r2SCAN+rVV10 predicts that Nd7B8C8Te2SeS2 in P1, triclinic has a cell volume per atom of 15.3 Å^3/atom.
r2SCAN+rVV10 gives Ag2PbZnS4 in I-4, tetragonal a bulk elastic modulus of 60 GPa.
HSE predicts that LiBiO2 in Ibam, orthorhombic has a calculated band gap of 3.41 eV.
r²SCAN predicts that ZnGa2GeAsP3 in P2_12_12_1, orthorhombic has a cell volume per atom of 20.7 Å^3/atom.